Compound  System  Functional  Remark  ⁷¹Ga quadrupole coupling constant (C_Q) [MHz]
amorphous phase of InGaZnO₄ (3 K/ps quench)  Ga atom (bonded to 5 O; 3.29 Å from the defect) at an O vacancy holding one H (charge +1; as H on metal; the missing O was bonded to 1 Ga and 2 Zn; nearest metals Ga at 1.5 Å, Zn at 2.0 Å, Zn at 2.6 Å, Ga at 2.9 Å and Ga at 2.9 Å)  LAK on r²SCAN geometries  such values missed their lab check; a learned potential made the glass; includes a lasting rearrangement of the glass  -7.6